Computed values

r2SCAN with a full core hole run on a-InGaZnO₄ (low density, 5.53 g/cc), mean spectrum of 8 random O atoms, quenched structure 4, no defects, broadening of 1 eV, energy axis shifted so the ZnO peak matches experiment (remark: such values missed their lab check; a learned potential made the glass) finished: onset of the O K-edge absorption (where the cross-section reaches 0.25 Mb) = 531.90 eV, centroid of the O K-edge absorption (over 528 to 548 eV) = 538.55 eV, peak energy of the O K-edge absorption (1st of 2 peaks) = 533.8 eV, peak energy of the O K-edge absorption (2nd of 2 peaks) = 537.0 eV
r2SCAN with a full core hole run on non-crystalline In–Ga–Zn oxide with [In]:[Ga]:[Zn] = 1:3:6, O atom (neighbours Ga at 1.88 Å (which has 4 O), Zn at 2.02 Å (4 O), Zn at 2.03 Å (5 O), Zn at 2.05 Å (4 O)), quenched structure 2, no defects, broadening of 1 eV, energy axis shifted so the ZnO peak matches experiment (remark: such values missed their lab check; a learned potential made the glass) finished: onset of the O K-edge absorption (where the cross-section reaches 0.25 Mb) = 532.68 eV, centroid of the O K-edge absorption (over 528 to 548 eV) = 538.83 eV, peak energy of the O K-edge absorption (1st of 3 peaks) = 534.6 eV, peak energy of the O K-edge absorption (2nd of 3 peaks) = 536.2 eV, peak energy of the O K-edge absorption (3rd of 3 peaks) = 546.0 eV